DFT results

With PBEsol, we obtain for KIn4I5 [I4/m] a lowest optical phonon at the zone centre (negative if imaginary) of 20.37 cm⁻¹, a mean electronic relative permittivity of 7.054 and a long-wavelength refractive index (mean over directions) of 2.656.